ruthenium (P6₃/mmc, hexagonal), Cu-S complex formed by replacing two Ru atoms with one Cu and one S, supercell of 96 sites, pair distance 3.42 Å, ideal sites 3.79 Å apart, 4 shared host neighbours / r2SCAN meta-GGA (remark: this method missed its lab check on indium's pairs in Cu and Ag) / binding energy (positive if they attract) 0.081 eV